Simulation summary

Q: What does HSE06 (relaxed in HSE06) give for F-doped amorphous In-Zn-O (one F_O, In:Zn = 2:1) (remark: a learned potential made the glass; not checked against measurements; the sites that gave a value needn't be typical; some of the neutral vacancies are shallow in r2SCAN, and may ionise in a larger cell)?
A: The standard deviation over sites of the Fermi level, counted upwards from the conduction band minimum, at which the ion takes two electrons and parts into a neutral O vacancy and a distant ion (charge +1) is 0.27 eV.

Task: estimate the HISS result for F-doped amorphous Ga-Zn-O (one F_O, Ga:Zn = 1:5) (remark: a learned potential made the glass; not checked against measurements).
Answer: standard deviation over sites of the Fermi level, counted upwards from the conduction band minimum, at which the ion takes two electrons and parts into a neutral O vacancy and a distant ion (charge +1) 0.21 eV

Q: What does HISS give for F on O's site in amorphous In-Ga oxide (In:Ga = 1:1) (remark: a learned potential made the glass; not checked against measurements; the sites that gave a value needn't be typical)?
A: The standard deviation over sites of the Fermi level, counted upwards from the conduction band minimum, at which the ion takes two electrons and parts into a neutral O vacancy and a distant ion (charge +1) is 0.26 eV.